Computed values

| Compound | Case | Functional | Result |
|---|---|---|---|
| gaseous SiF(OMe)2 | name: fluorodimethoxosilicon | ωB97M-V without VV10//ωB97X-D3(BJ) | μ 2.39 D |
| gaseous SiCl3(NiPr2) | - | PBE0-D3(BJ) | electric dipole moment 3.07 D; highest occupied molecular orbital (HOMO) energy -7.00 eV; computed E_LUMO − E_HOMO 6.67 eV; E_ZPE 529.9 kJ mol⁻¹; absolute entropy at 298 K (standard state) 505 J/(mol K); calculated harmonic wavenumber of the strongest IR absorption band 578 1/cm |
| gaseous AsH2Br | - | PBE0-D3(BJ) | electric dipole moment 1.82 D; highest occupied molecular orbital (HOMO) energy -7.65 eV; computed E_LUMO − E_HOMO 5.87 eV; E_ZPE 42.5 kJ mol⁻¹; absolute entropy at 298 K (standard state) 280 J/(mol K); calculated harmonic wavenumber of the strongest IR absorption band 2180 1/cm |
| neutral V atom interacting with a neutral Rh atom in vacuum | positive sign corresponds to δ+ on Rh, lowest electronic state obtained | scalar-relativistic r2SCAN | permanent dipole moment (PDM) at R = 1.2 Å -0.96 D; permanent dipole moment (PDM) at R = 1.3 Å -1.48 D; permanent dipole moment (PDM) at R = 1.4 Å -1.67 D; permanent dipole moment (PDM) at R = 1.5 Å -1.54 D; permanent dipole moment (PDM) at R = 1.6 Å -1.45 D; permanent dipole moment (PDM) at R = 1.8 Å -1.44 D |